Simulation summary

## Ga3 Mg6 Sn1 (P2_1/c)
r²SCAN results
partial DOS of Ga 4s states at E_F per eV and Ga atom: 0.056
partial DOS of Ga 4p states at E_F per eV and Ga atom: 0.38
partial DOS of Sn 5s states at E_F per eV and Sn atom: 0.064
partial DOS of Sn 5p states at E_F per eV and Sn atom: 0.24